First-principles data

Task: estimate the DFT (PBE) result for pyrite-type gold diantimonide.
Answer: near-Fermi-level density of states (DOS, window half-width ≈ 0.4 eV) 0.430 states/eV per atom

Task: estimate the rSCAN result for L12 Pt₃Zn [Pm-3m, #221].
Answer: near-Fermi-level density of states (DOS, window half-width ≈ 0.4 eV) 0.736 states/eV per atom

Task: estimate the DFT (PBE) result for NbW3 [Fm-3m].
Answer: near-Fermi-level density of states (DOS, window half-width ≈ 0.4 eV) 0.417 states/eV per atom, Hill-averaged shear modulus GH 122.6 GPa, VRH-averaged elastic modulus E 319.5 GPa, highest zone-center phonon frequency of the computed cell 239.8 cm^-1, mixing energy relative to Nb and W in the Im-3m structure -67.33 meV/atom and Poisson's ratio νH in the Hill approximation 0.303

Task: estimate the DFT (PBEsol) result for Y3MgTl2 [P-3m1].
Answer: near-Fermi-level density of states (DOS, window half-width ≈ 0.4 eV) 0.657 states/eV per atom, Hill-averaged shear modulus GH 29.48 GPa, VRH-averaged elastic modulus E 76.05 GPa, highest zone-center phonon frequency of the computed cell 238.8 cm^-1, enthalpy of mixing ΔH_mix from the Pm-3m end members YTl and YMg -52.09 meV/atom and Poisson's ratio νH in the Hill approximation 0.290

Q: What does r2SCAN meta-GGA give for Zr₂CN [P4/mmm, #123] (1/1 superlattice)?
A: The near-Fermi-level density of states (DOS, window half-width ≈ 0.4 eV) is 0.240 states/eV per atom, the Drude plasma energy ħω_p averaged over directions is 6.177 eV, the Drude plasma frequency for light polarized in the basal plane is 6.037 eV, the Drude plasma energy ħω_p along the c axis is 6.449 eV, the direction-averaged ρλ is 11.55 10⁻¹⁶ Ω m² and the resistivity–mean free path product in the basal plane is 11.93 10⁻¹⁶ Ω m².

Q: What does SCAN give for Ga [Cmce]?
A: The near-Fermi-level density of states (DOS, window half-width ≈ 0.4 eV) is 0.214 states/eV per atom.

Q: What does optB88-vdW give for rock salt hafnium carbide [Fm-3m, #225]?
A: The near-Fermi-level density of states (DOS, window half-width ≈ 0.4 eV) is 0.142 states/eV per atom.

Q: What does WC give for CuRh [P4/mmm, #123]?
A: The near-Fermi-level density of states (DOS, window half-width ≈ 0.4 eV) is 1.442 states/eV per atom.

Task: estimate the DFT (PBEsol) result for MoAu₃ [Fm-3m, #225] (remark: not the ground state; doubtful).
Answer: near-Fermi-level density of states (DOS, window half-width ≈ 0.4 eV) 0.978 states/eV per atom and spin polarisation of the electronic states near the Fermi level 26.68 %

Task: estimate the DFT (PBEsol) result for HfNbC₂ [P4/nmm, #129] (2/2 superlattice).
Answer: near-Fermi-level density of states (DOS, window half-width ≈ 0.4 eV) 0.305 states/eV per atom, Hill-averaged shear modulus GH 208.6 GPa, VRH-averaged elastic modulus E 502.0 GPa, Poisson's ratio νH in the Hill approximation 0.203, longitudinal acoustic velocity (polycrystalline average) 7.276 km s⁻¹ and polycrystalline transverse sound velocity 4.440 km s⁻¹

Q: What does rev-vdW-DF2 give for W (tungsten)?
A: The near-Fermi-level density of states (DOS, window half-width ≈ 0.4 eV) is 0.498 states/eV per atom.

Task: estimate the DFT (PBEsol) result for auricupride (AuCu₃).
Answer: near-Fermi-level density of states (DOS, window half-width ≈ 0.4 eV) 0.275 states/eV per atom, Hill-averaged shear modulus GH 57.03 GPa, VRH-averaged elastic modulus E 153.9 GPa, C11 215.6 GPa, C12 148.0 GPa and C44 81.01 GPa
Experiment gives it a C11 of 190.7 GPa (single crystal), a C12 of 135 GPa (L1_2, single crystal, 298 K) and a C44 of 66.3 GPa (fcc, single crystal, ordered). Experiment gives AuCu3 (fcc, Fm-3m) a Young's modulus of 114.74 GPa (polycrystal).

Q: What does PBE+D4 give for SrGa₄ [Fmmm, #69]?
A: The near-Fermi-level density of states (DOS, window half-width ≈ 0.4 eV) is 0.233 states/eV per atom.

Q: What does DFT (PBEsol) give for α-MoB2 [P6/mmm]?
A: The near-Fermi-level density of states (DOS, window half-width ≈ 0.4 eV) is 0.476 states/eV per atom, the Hill-averaged shear modulus GH is 166.0 GPa, the VRH-averaged elastic modulus E is 424.7 GPa, the C11 is 606.7 GPa, the C12 is 147.7 GPa and the C13 is 244.3 GPa.
Experimentally, MoB2 (phase not stated) has a Young's modulus of 569 GPa.

Q: What does DFT (PBEsol) give for SrAl4 [Fmmm]?
A: The near-Fermi-level density of states (DOS, window half-width ≈ 0.4 eV) is 0.297 states/eV per atom, the Hill-averaged shear modulus GH is 25.95 GPa, the VRH-averaged elastic modulus E is 67.59 GPa, the Poisson's ratio νH in the Hill approximation is 0.302, the longitudinal acoustic velocity (polycrystalline average) is 5.547 km s⁻¹ and the polycrystalline transverse sound velocity is 2.952 km s⁻¹.

Q: What does r2SCAN meta-GGA give for CaSTe₄ [Cmcm, #63]?
A: The near-Fermi-level density of states (DOS, window half-width ≈ 0.4 eV) is 0.331 states/eV per atom.

Q: What does r2SCAN meta-GGA give for Nb₆SnPb [Pm-3, #200] (remark: doubtful)?
A: The near-Fermi-level density of states (DOS, window half-width ≈ 0.4 eV) is 0.981 states/eV per atom.

Task: estimate the PBEsol+SOC result for Ir (iridium).
Answer: near-Fermi-level density of states (DOS, window half-width ≈ 0.4 eV) 0.953 states/eV per atom

Task: estimate the DFT (PBEsol) result for Sr3Ag [Pm-3m].
Answer: near-Fermi-level density of states (DOS, window half-width ≈ 0.4 eV) 0.987 states/eV per atom and highest zone-center phonon frequency of the computed cell 141.7 cm^-1

Q: What does DFT (PBE) give for InW₃ [Fm-3m, #225]?
A: The near-Fermi-level density of states (DOS, window half-width ≈ 0.4 eV) is 0.805 states/eV per atom.

Q: What does DFT (PBEsol) give for CsCl-type ruthenium monosilicide?
A: The near-Fermi-level density of states (DOS, window half-width ≈ 0.4 eV) is 0.149 states/eV per atom, the Hill-averaged shear modulus GH is 118.1 GPa, the VRH-averaged elastic modulus E is 310.1 GPa, the C11 is 535.7 GPa, the C12 is 146.4 GPa and the C44 is 83.54 GPa.

Task: estimate the vdW-DF2 result for Mo [Im-3m].
Answer: near-Fermi-level density of states (DOS, window half-width ≈ 0.4 eV) 0.732 states/eV per atom

Task: estimate the DFT (PBEsol) result for Ta₃TiC₄ [Pm-3m, #221].
Answer: near-Fermi-level density of states (DOS, window half-width ≈ 0.4 eV) 0.302 states/eV per atom, Hill-averaged shear modulus GH 231.9 GPa, VRH-averaged elastic modulus E 563.3 GPa, highest zone-center phonon frequency of the computed cell 640.2 cm^-1, enthalpy of mixing ΔH_mix from the Fm-3m end members TaC and TiC -46.75 meV/atom and Poisson's ratio νH in the Hill approximation 0.215

Q: What does WC give for rock-salt ScN [Fm-3m]?
A: The near-Fermi-level density of states (DOS, window half-width ≈ 0.4 eV) is 0.039 states/eV per atom.